At the PET-MAD-S 1.6 (machine-learned potential) level, Cd4SSe2Te (space group Cm, #8) (remark: without LO-TO splitting) shows a top zone-centre optical mode of 258 cm^-1. According to DFT (PBE), trigonal cesium antimony chloride (space group P321, #150) (-2.25% biaxial strain in the (11-20) plane, other dimensions held) has an electron band mass of 0.98 m_0. According to DFT (PBEsol), a free-standing 2D crystal of Sb2Se3 (antimony selenide) (remark: without LO-TO splitting) has a top zone-centre optical mode of 212 cm^-1. At the DFT-LDA level, CuPtTa2 (space group P4/mmm, #123) (remark: doubtful: it includes the strain energy of another functional's geometry) shows a formation energy of -0.08 eV/atom. At the r²SCAN0 level, As2Li3Mo2O14Sc (space group P-1, #2) (on the lattice of Li3AlAs2Mo2O14) shows a theoretical band gap of 5.54 eV. According to PBE+D3(BJ), AsPS6Ta2 (space group Cm, #8) has an average of the 6 shortest interatomic distances from the Ta site of 2.512 Å. According to RPBE, AlCsO4Si (space group C2, #5) has a theoretical band gap of 4.93 eV. At the HSE06@PBE level, B2CdO6Zr (space group R-3, #148) (+1% biaxial strain in the (0001) plane) shows a theoretical minimum direct band gap of 5.924 eV.